orthorhombic Cs5KS6 [No. 38] by r²SCAN -> excess enthalpy over a mechanical mixture of P-62m KS and P-62m CsS 1.808 meV/atom